Computed values

HSE gives β-Ca3Al2N4 (100) (terminated by a half-occupied layer of Ca, with CaN beneath, from the bulk band edges) an electron affinity of -1.29 eV.